rev-vdW-DF2 run on vacancy of B beside an adatom of H in free-standing monolayer h-BN (remark: the conduction band edge is a weakly bound state; such values missed their lab check) finished: (0/−) acceptor level below the conduction band = 2.94 eV
HSE06 run on N-doped amorphous In-Ga-O (one N_O, In:Ga = 2:1), in place of an O atom that was bonded to two Ga (1.92, 1.93 Å) and two In (2.12, 2.17 Å) (remark: a learned potential made the glass; not checked against measurements, and a related check on crystals missed; the RPA puts such levels lower in energy; one site in one model) finished: (+/−) transition level below the conduction band = 0.94 eV
B2GP-PLYP-D3(BJ)//ωB97X-D3(BJ) run on gas-phase reaction e + W(CO)₄(N₂) → N₂⁺ + W(CO)₄ + 2e (remark: not checked against measurements) finished: thermodynamic energy threshold E_thr at 0 K = 16.67 eV
r2SCAN run on cubic Rh in #225, freestanding 0.88-nm-thick (111)-oriented thin film, d = 4 ML, current parallel to [101̄], T = 300 K (remark: not checked against measurements; its moments are unsure) finished: ballistic conductance per unit width = 21.4 G₀/nm, specific ballistic conductance Gb/A = 1.89 ×10¹⁵ S/m², ballistic conductance per area normalized to the bulk value = 0.817, relative conductivity σ/σ_bulk (constant-τ approximation, same τ for both) = 0.704
r²SCAN+rVV10 run on a-Hf₂Si₂O₅N₂, reaction Si-O + HF → Si-F + H-O of one molecule with one Si-O bond, reaction at one typical bond 1.68 Å long, with 2 O and 2 N around the attacked silicon and 1 Si and 2 Hf around the outgoing oxygen, whose remaining bonds lie 92° and 127° from the reacting bond (remark: not checked against measurements; a learned potential made the glass; the search is unsure in glasses with a metal) finished: energy of the pre-reaction complex relative to the gas-phase molecule and the bare glass = -0.43 eV
harmonic transition-state theory on RPBE//rev-vdW-DF2 run on Cl elimination from adsorbed cyclo[C(CH₂CH₃)(SiCl₃)CHCHCHCH] to adsorbed cyclo[C(CH₂CH₃)(SiCl₂)CHCHCHCH] plus adsorbed Cl on the Si-terminated NiSi₂(111) surface finished: log10 of the reverse rate constant in s⁻¹ at 300 °C, per site at unit coverages = -3.2, log10 of the reactive sticking probability at 300 °C = -21.8
r2SCAN run on a-InGaZnO (In:Ga:Zn = 3:1:2), O atom (bonded to 1 In and 2 Ga; 2.87 Å from the defect) at an O vacancy holding two H (charge 0; as two H on metals; the missing O was bonded to 2 In, 1 Ga and 1 Zn; nearest metals In at 2.1 Å, In at 2.1 Å, Ga at 2.3 Å, Zn at 2.8 Å and Ga at 3.3 Å) (remark: not checked against measurements; a learned potential made the glass; includes a lasting rearrangement of the glass; with the core hole its sign may differ) finished: initial-state O 1s core-level binding energy shift relative to the O average in the defect-free film = 0.40 eV, initial-state contribution to the O 1s binding energy shift, referenced to the same atom with no defect present = 0.12 eV
HISS run on baddeleyite-type HfO₂, V_{Hf}, total magnetic moment 1 μB for q = -1 and 0 μB for q = -2, metastable configuration at q = -1 (remark: one charge is never the lowest (negative U); this method missed its lab check) finished: (−/2−) double acceptor level above the valence band = 2.61 eV, (−/2−) double acceptor level below the conduction band = 3.97 eV
ωB97M-V//ωB97X-D3(BJ) run on the gas-phase dissociation IrF3Cl → IrF3 + Cl (remark: not checked against measurements) finished: bond dissociation energy (BDE) at 0 K = 2.78 eV
HSE06 run on LaTe2 in Pma2, r2SCAN structure, axes b < a < c (remark: without dispersion, so weakly bound layers or chains may lie too far apart; its Fermi surface is small, so slight doping could change this greatly) finished: product of bulk resistivity and electron mean free path for current along a, with constant mean free path = 535 ×10⁻¹⁶ Ω m², resistivity–mean free path product for transport along b, constant-λ approximation = 959 ×10⁻¹⁶ Ω m², c-axis ρ₀λ figure of merit in the constant-mean-free-path approximation = 3990 ×10⁻¹⁶ Ω m², resistivity times electron mean free path (same λ for all states, from the directional mean of the conductivity) = 949 ×10⁻¹⁶ Ω m²
LAK + Boltzmann transport with a constant mean free path run on RbTe6 in C2/c, r2SCAN structure, axes b < a < c (remark: the same calculation in r2SCAN missed its lab check; without dispersion, so weakly bound layers or chains may lie too far apart; so anisotropic that a polycrystal's value can lie far from the mean; numerically unsure, as it hardly conducts in one direction) finished: apparent charge-carrier density from the modulus of the mean Hall constant at 295 K = 0.170 ×10²² cm⁻³
HSE06 ΔSCF on r²SCAN+rVV10 geometries run on clean (100) surface of silicon with p(2×2) ordering of buckled dimers, C atom (in CH3; bonded to 3 H, and to Si of the surface) of reacted SiMe3(OMe) (split into C3H9OSi (on Si) and CH3 (on Si)), coverage 0.85 × 10¹⁴ cm⁻² (remark: its lab check passed, but had no case like this; other products may be lower) finished: C 1s binding energy (referenced to the vacuum level of the adsorbate-free surface, calibrated to one measured line) = 288.85 eV